First-principles data

DD-PBE0 on HSE06 geometries gives an Y atom occupying a Hf lattice site (YHf) in ordered Hf0.5Zr0.5O2 (#7) (polar orthorhombic phase, Hf and Zr in alternate (001) planes, charge +1, spin 1, about C1 symmetry, nucleus: Y with 7 O at 2.15 to 2.40 Å, part of the defect, 4.63 Å from the atom with the most spin) (remark: a lower, rearranged state exists; the defect's images may have set the spin's place) a spin density integrated over the atom's Voronoi cell of 0.003 electrons.

HSE predicts that a Mn atom occupying an In lattice site (MnIn) in indium monophosphide (charge -1, spin 5/2, about Td symmetry, nucleus: In with 4 P at 2.55 to 2.56 Å, 8.35 Å from the atom with the most spin, mean of 12 alike) has a spin density integrated over the atom's Voronoi cell of 0.001 electrons.

DD-PBE0 on HSE06 geometries predicts that the complex formed by a C atom occupying an O lattice site and a La atom occupying a Hf lattice site (CO–LaHf) in orthorhombic hafnium(IV) oxide (#29) (charge 0, spin 1/2, on the O site with 4 Hf at a mean 2.18 Å, about C1 symmetry, nucleus: La with 7 O at 2.28 to 2.77 Å and 1 C at 2.58 Å, part of the defect, 2.58 Å from the atom with the most spin) (remark: the electron may be partly the host's own) has a spin density integrated over the atom's Voronoi cell of 0.017 electrons.

r²SCAN on HSE06 geometries predicts that the complex formed by a Sn atom occupying a Ga lattice site and an As vacancy (SnGa–VAs) in gallium monoarsenide (charge +1, spin 1/2, about Cs symmetry, nucleus: Ga with 4 As at 2.45 to 2.46 Å, 7.85 Å from the atom with the most spin) (remark: this charge is never the stable one) has a spin density integrated over the atom's Voronoi cell of 0.026 electrons.